{"compound": "clean Ru(0001) surface versus an a-SiO2 surface with 4.1 OH groups per nm²", "system": "initial uptake of (benzene)(1,3-cyclohexadiene)ruthenium after the inhibitor acetic acid (100 Pa; a layer with a one-molecule gap in each cell wherever it stays), under 10 Pa of precursor", "method": "transition-state theory on r²SCAN+rVV10 (no better than guessing on published processes)", "remark": "this method missed its lab check on sticking probabilities; first steps on ideal surfaces, not a film's selectivity; one patch of a glass that a learned potential made; the limits are for a further step that takes 1 s or no time; the slab has a lower form; this approach missed its lab check on selectivity; uptake on Ru(0001) is rough; uptake on SiO2 is rough", "lower limit of log10 r_uptake(Ru(0001)) − log10 r_uptake(SiO2) at 150 °C": -7.7, "lower limit of log10 r_uptake(Ru(0001)) − log10 r_uptake(SiO2) at 250 °C": -6.2, "upper bound for the uptake rate on Ru(0001) relative to that on SiO2, as log10, at 150 °C": -0.5, "upper bound for the uptake rate on Ru(0001) relative to that on SiO2, as log10, at 250 °C": 2.3}